## Fe7Ca3Si6O24 (#1)
r²SCAN+U results
volume: 10.6 Å³ per atom

## Cs2Pb2I5Br (Amm2)
r²SCAN+rVV10 results
volume: 46.0 Å³ per atom

## LaNi3Zn2 (P6/mmm)
r2SCAN meta-GGA results
volume: 15.2 Å³ per atom

## ULi6Se6 (#166)
r²SCAN+rVV10 results
volume: 24.9 Å³ per atom

## DyCd3 (Cmcm)
r2SCAN meta-GGA results
volume: 23.1 Å³ per atom

## Ga3Co2Sc (#191)
r2SCAN meta-GGA results
volume: 14.6 Å³ per atom

## Ba2Au7Ga2 (C2/m)
r2SCAN meta-GGA results
volume: 24.6 Å³ per atom

## CoMo5Ta6 (#71)
r2SCAN meta-GGA results
volume: 16.3 Å³ per atom

## Cu6TiMoSe8 (P-42m)
r2SCAN meta-GGA results
volume: 21.9 Å³ per atom

## Hf2Ti4In2N (I4/mmm)
r2SCAN meta-GGA results
volume: 17.4 Å³ per atom

## Sc3PtN (Cmcm)
r2SCAN meta-GGA results
volume: 16.5 Å³ per atom

## Zn4PdY (#216)
r2SCAN meta-GGA results
volume: 16.1 Å³ per atom

## SnZr3B (#63)
r2SCAN meta-GGA results
volume: 19.9 Å³ per atom

## Sn3Mg4Ba2Sb (#115)
r2SCAN meta-GGA results
volume: 29.4 Å³ per atom

## AsHSe2 (#2)
r²SCAN+rVV10 results
volume: 22.1 Å³ per atom

## ZnPd2Mg8 (#12)
r2SCAN meta-GGA results
volume: 19.0 Å³ per atom